Computed values

zincblende beryllium selenide, Bi_Se defect, substituted fraction x = 1/27 | BEEF-vdW | total spin magnetic moment of the cell: 0.997 μB | maximum local spin moment: 0.275 μB